First-principles data

According to hybrid DFT (HSE06), V_O near the a-Al₂O₃/a-InGaZnO₄ interface (interface 2, depth 1.6 Å into a-InGaZnO₄, CN(In) = 2, CN(Zn) = 2) (remark: one site in one model; shallow levels aren't counted; includes a wider rearrangement of the stack; a lower structure may be missing) has an equilibrium charge state over the entire bandgap of amorphous InGaZnO₄ of 2 e.
According to DFT (r2SCAN), an O vacancy near the interface of amorphous SiO2 on amorphous InGaZnO4 (5.6 Å into the amorphous SiO2 from interface 1) (remark: one site in one model; shallow levels aren't counted) has an equilibrium charge state over the entire bandgap of amorphous InGaZnO₄ of 2 e.